Simulation summary

Compound  Case  Method  Remark  ¹⁷O quadrupolar coupling constant C_Q [MHz]  Electric-field-gradient (EFG) asymmetry η
amorphous InGaZnO4 with a low mass density of 4.75 g cm⁻³  O atom (bonded to 3 In and 1 Ga; to 2 In and 1 Ga without the defect; 3.90 Å from the defect) at an O vacancy (charge 0; the missing O was bonded to 3 In; nearest metals In at 1.9 Å, In at 2.1 Å, In at 2.4 Å, Ga at 3.3 Å and Ga at 3.6 Å)  r²SCAN  such values missed their lab check; a learned potential made the glass  3.26  0.47